Simulation summary

According to r2SCAN+rVV10, an α-In2Se3-type monolayer of AlInS2Se (S-Al-Se-In-S from the bottom) (the polar form is the one with its fourfold metal below, uniform polarization reversal at fixed lattice, starting with the fourfold metal below and sixfold above, s is the path length over all atoms) (remark: not checked against measurements) has an electrostatic potential step at s = 4.7 Å (vacuum above minus below) of 1.56 V.